{"formula": "KPbLaBr6", "sg": "P-31c", "xc": "r2SCAN with spin–orbit coupling", "spin-orbit-induced spin splitting in the valence band [meV]": 0.00, "valence-band spin-splitting constant [eV Å]": 0.00, "CB spin splitting [meV]": 0.00, "linear spin-splitting coefficient of the conduction band [eV Å]": 0.00}
{"formula": "CH5NTeZn", "sg": "Pbca", "xc": "r2SCAN+rVV10", "⟨q_Bader⟩(N) [e]": -1.16, "⟨q_Bader⟩(H) [e]": 0.17, "⟨q_Bader⟩(Zn) [e]": 0.72, "⟨q_Bader⟩(C) [e]": 0.31, "⟨q_Bader⟩(Te) [e]": -0.75}
{"formula": "PbCo2(HPO4)(PO4)(OH)·H2O", "sg": "P21/m", "xc": "r2SCAN+U shifted to the HSE06 gap", "refractive index at 589 nm in a direction 12° from the a axis": 1.79, "RI at 589 nm (along b)": 1.80, "n at 589 nm along the indicatrix axis 36° from the crystallographic c axis": 1.81}
{"formula": "Sr3CuSb2O9", "sg": "C2/m", "xc": "r2SCAN meta-GGA", "energy above the convex hull [meV per atom]": 53, "atomisation energy per atom [eV atom⁻¹]": 4.84, "crystal density [g/cm^3]": 6.18, "formation energy E_f calculated with spin–orbit coupling (SOC) [eV atom⁻¹]": -2.171}
{"formula": "MnPt6In", "sg": "Fm-3m", "xc": "r2SCAN meta-GGA", "N(EF) [per eV per atom]": 0.93}
{"formula": "RbRe2O2F9", "sg": "P2/c", "xc": "r2SCAN+rVV10", "hole effective mass along the a axis [m_0]": 8.1}
{"formula": "Rh4SnAs3", "sg": "Imm2", "xc": "r2SCAN meta-GGA", "C_abs/V of a small sphere in water (400–700 nm) [μm²/μm³]": 13, "C_abs/V of a small sphere in water (700–1350 nm) [μm²/μm³]": 4.9}
{"formula": "C16H14O6Zn", "sg": "P21", "xc": "r2SCAN+rVV10", "E_form [eV atom⁻¹]": -0.40}
{"formula": "Ca3CoNb2O9", "sg": "P21/c", "xc": "HSE06 hybrid DFT", "largest sphere-integrated Co moment magnitude [μB]": 2.64}
{"formula": "CoSn2", "sg": "C2/m", "xc": "r2SCAN meta-GGA", "E_form [eV atom⁻¹]": 0.15}
{"formula": "Ca3Ni2Rh2As4", "sg": "P-3m1", "xc": "r2SCAN meta-GGA", "distance between the nearest nickel and arsenic atoms [Å]": 2.32, "distance between the nearest rhodium and arsenic atoms [Å]": 2.40, "distance between the nearest calcium and arsenic atoms [Å]": 3.04}
{"formula": "La6AgIn2", "sg": "P-62m", "xc": "r2SCAN meta-GGA", "lanthanum 5d occupation number per atom": 2.2, "EF-referenced center of mass of the occupied La 5d partial DOS [eV]": -1.06, "lanthanum 4f occupation number per atom": 0.1, "EF-referenced center of mass of the occupied La 4f partial DOS [eV]": -0.69, "silver 4d occupation number per atom": 9.7, "EF-referenced center of mass of the occupied Ag 4d partial DOS [eV]": -5.25}
{"formula": "ZrC5H5Br3", "sg": "P-1", "xc": "r2SCAN+rVV10", "band-gap shift per unit pressure [meV/GPa]": -51.4, "computed change in band gap per unit volumetric strain [eV]": 0.78, "computed volume deformation potential of the minimum direct band gap [eV]": 0.56, "K [GPa]": 15.2}
{"formula": "ScPdAg", "sg": "Cmcm", "xc": "r2SCAN meta-GGA", "G-modulus [GPa]": 33.0, "modulus of elasticity [GPa]": 90.1, "Poisson coefficient": 0.37, "crystal density [g/cm^3]": 8.21, "K [GPa]": 111, "Ranganathan–Ostoja-Starzewski anisotropy index": 2.2}
{"formula": "Ag2CdBr5", "sg": "Cmcm", "xc": "r2SCAN+rVV10", "distance between the nearest silver and bromine atoms [Å]": 2.60, "distance between the nearest cadmium and bromine atoms [Å]": 2.69}
{"formula": "L12 Pt3Pb", "sg": "Pm-3m", "xc": "r2SCAN meta-GGA", "C11 [GPa]": 237, "C12 [GPa]": 170, "C44 [GPa]": 58.3}
{"formula": "La3AlCrSe7", "sg": "P1", "xc": "r2SCAN+rVV10", "volume [A^3/atom]": 25.5}
{"formula": "ZrCoAl4", "sg": "Pmma", "xc": "r2SCAN meta-GGA", "electric field gradient Vzz at Zr [×10²¹ V/m²]": 6.48, "electric field gradient asymmetry η at the zirconium nucleus": 0.42, "Zr NQCC (absolute value) [MHz]": 27.6, "highest nuclear quadrupole resonance frequency of zirconium [MHz]": 8.02, "electric field gradient Vzz at Co [×10²¹ V/m²]": -2.43, "electric field gradient asymmetry η at the cobalt nucleus": 0.86}
{"formula": "Ba2CmRuO6", "sg": "Fm-3m", "xc": "r2SCAN meta-GGA", "average electron effective mass [m_0]": 0.43}
{"formula": "K3Ca2NpO6", "sg": "C2/m", "xc": "r2SCAN+U", "Np spin moment magnitude (with SOC) [μB]": 1.73, "total spin magnetic moment with spin-orbit coupling [μB per formula unit]": 1.88}
{"formula": "scheelite-type SrMoO4", "xc": "r2SCAN meta-GGA", "⟨q_Bader⟩(Sr) [e]": 1.69, "⟨q_Bader⟩(Mo) [e]": 2.75, "⟨q_Bader⟩(O) [e]": -1.11}
{"formula": "Ba3Bi2Sb4", "sg": "C2/m", "xc": "r2SCAN+rVV10", "DOS(EF) (with SOC) [per eV per atom]": 0.18}
{"formula": "Na2Ni(PO4)F", "sg": "P21/c", "xc": "r2SCAN+U", "spontaneous magnetization [T]": 0.23}
{"formula": "NaCo2As3O10", "sg": "P-1", "xc": "HSE06 hybrid DFT", "largest sphere-integrated Co moment magnitude [μB]": 2.63}
{"formula": "CsMgVBr6", "sg": "C2", "xc": "r2SCAN+U+rVV10", "cesium 5p occupation number per atom": 6.0, "DOS-weighted average of E − E_VBM over occupied Cs 5p states [eV]": -7.07, "vanadium 3d occupation number per atom": 3.4, "DOS-weighted average of E − E_VBM over occupied V 3d states [eV]": -1.59, "bromine 4p occupation number per atom": 5.6, "DOS-weighted average of E − E_VBM over occupied Br 4p states [eV]": -1.80}
{"formula": "CaY2F8", "sg": "C2/m", "xc": "r2SCAN shifted to the HSE06 gap", "long-wavelength index of refraction": 1.53, "high-frequency relative permittivity": 2.34, "refractive index at a wavelength of 589 nm": 1.54, "long-wavelength birefringence": 0.036, "optical birefringence at 589 nm": 0.037, "constringence": 100}
{"formula": "MgFe4Rh5", "sg": "P4/mmm", "xc": "r2SCAN meta-GGA", "resistivity–mean free path product along the worst axis [×10⁻¹⁶ Ω m²]": 43.0, "spin polarization P of the electric current [%]": 66}
{"formula": "Sc4Mg3Fe", "sg": "P4/mmm", "xc": "r2SCAN meta-GGA", "total magnetic moment per atom [Bohr magnetons per atom]": 0.00}
{"formula": "PbO", "sg": "Aem2", "xc": "r2SCAN+rVV10", "electron effective mass me* along the b direction [m_0]": 0.26, "me* along c [m_0]": 0.28, "electron effective mass along a [m_0]": 0.51}
{"formula": "Ca3Ni8Zn", "sg": "R3m", "xc": "r2SCAN meta-GGA", "spontaneous magnetization [T]": 0.13, "Fermi-level spin polarization [%]": -56}
{"formula": "MgNi2Ga2", "sg": "P-3m1", "xc": "r2SCAN meta-GGA", "ε2^inter(0.5 eV)": 24, "ε2^inter(0.75 eV)": 25, "ε2^inter(1 eV)": 17, "ε2^inter(1.25 eV)": 13, "ε2^inter(1.5 eV)": 13, "ε2^inter(2 eV)": 8.6}
{"formula": "C14 LuMg2", "xc": "r2SCAN meta-GGA", "C11 [GPa]": 89.8, "C12 [GPa]": 29.6, "C13 [GPa]": 23.3, "C33 [GPa]": 95.8, "C44 [GPa]": 26.4}